| Formula | Symmetry | System | Functional | Lowest optical phonon frequency at Γ (imaginary shown as negative) [cm⁻¹] |
|---|---|---|---|---|
| cubic ZnS | - | [001], [110] shear strain component = +2.25% | Stillinger-Weber (force field) | 471.5 |
| Cu2InGaO4 | #164 | +2.4% (0001) biaxial strain | MACE-MPA-0 (machine-learned potential) | 37.01 |